First-principles data

When a Cl atom (in Cl3W; bonded to W, and to W of the surface) of reacted WCl5 (split into Cl3W (on W) and 2 × Cl (on W)) on bare W(110) slab (coverage 0.88 × 10¹⁴ cm⁻²) is calculated with r2SCAN+rVV10 (remark: other products may be lower), the r(Cl-W) is 2.35 Å, the adsorbate–surface Cl–W bond length is 2.52 Å and the height above the topmost non-hydrogen atom of the adsorbate-free surface is 2.6 Å.

When a Cl atom (in CH3Cl2HfO; bonded to Hf; Cl-Hf 2.39 Å) of the adsorbed product of the step O-HfCl3* + MeOH → O-HfCl2(OMe)* + HCl (earlier: HfCl4 binds at O-H and loses Cl as HCl) on α-cristobalite SiO2(101) with 4.9 single silanols per nm² (coverage 0.61 per nm²) is calculated with HSE06 ΔSCF on r2SCAN+rVV10 geometries (remark: not checked against measurements; the product may have lower forms), the EB(Cl 2p3/2) − EB(Cl 2p3/2, Cl bonded to Hf in HfCl₄ gas) is -1.32 eV.

When gaseous C5F12 (name: perfluoropentane) is calculated with PBE0-D3(BJ)//ωB97X-D3(BJ) (remark: not checked against measurements), the adiabatic EA with a considerably stretched optimized anion is 0.20 eV and the vertical detachment energy (VDE) of the highly stretched anion is 3.26 eV.

We ran transition-state theory on PBEsol on a single Ru adatom at a type-A step edge (square microfacet) of Ru(0001) with every third edge atom replaced by Sn (remark: the same calculation in r2SCAN+rVV10 missed its lab check on barriers; the adatom is metastable, as it's lower once it enters or rearranges the surface; functionals disagree on its spin; the added element's arrangement is assumed; the prefactor is assumed, and may be tenfold off) and found that its interlayer mass-transport rate per path, exchange mechanism, downward, at 25 °C is 80000 s⁻¹, its interlayer mass-transport rate per path, exchange mechanism, downward, at 100 °C is 2.7e+06 s⁻¹, its interlayer mass-transport rate per path, exchange mechanism, downward, at 250 °C is 1.5e+08 s⁻¹ and its interlayer mass-transport rate per path, exchange mechanism, downward, at 400 °C is 1.4e+09 s⁻¹.

When a free pair of neutral nickel and silver atoms (lowest electronic state found, relative to the separated-atom limit) is calculated with scalar-relativistic ωB97M-V (remark: not checked against measurements), the potential energy of interaction with the atoms 2.2 Å apart is -1.435 eV.

When a Ga–vacancy defect pair (Ga_In–V_In) in cubic In₂O₃ (charge -3, on the In site with 6 O at 2.18 Å and the In site with 6 O at 2.13 to 2.23 Å, atom: O with 1 Ga at 1.87 Å and 2 In at 2.12 to 2.15 Å, 1.9 Å from the defect) is calculated with DFT (r2SCAN), the O Bader charge q (ground state) is -1.27 e and the Δq_Bader(O) relative to the pristine bulk is 0.02 e.

When a polar o-phase (Pca21) Hf₀.₅Zr₀.₅O₂ (001) film with 6 layers of metal ions and vacuum on both sides (polar axis c, Hf and Zr in alternate planes, 1×2 cell, with 2 × (OH⁻ added on the positive face and H⁺ added on the negative face), doped with 1 Sr for Hf and 1 O vacancy per 53 Å² cell, dopants in the outermost cation layer at the polarization's positive face) is calculated with r2SCAN+rVV10 (remark: not checked against measurements; includes a lasting rearrangement of the host), the dopant formation energy with rock-salt SrO as source and monoclinic HfO₂ as sink is -1.259 eV per Sr.

We ran ωB97M(2)//PBE0-D3(BJ) on the gas-phase reaction Rh(MeCp)(chd) → Rh(cyclo[CH2CHCHCHCHCH])(MeCp) + H (chd: 1,3-cyclohexadiene) (remark: not checked against measurements) and found that its molar enthalpy of reaction at 298 K is 354.8 kJ mol⁻¹.